{"compound": "4H-SiC", "system": "magnesium substitutional on silicon neighboring a vanadium substitutional on silicon, 4H polytype, charge -1, on the Si site with 4 C at 1.88 to 1.89 Å and the Si site with 4 C at 1.89 to 1.90 Å, atom: V with 4 C at 1.82 to 1.96 Å, part of the defect", "method": "HSE06 ΔSCF on r2SCAN geometries", "remark": "such values missed their lab check, which had only other elements", "core-level shift of the V 2p binding energy, referenced to vanadium (V) substituting for Si in charge state +1 [eV]": -1.15}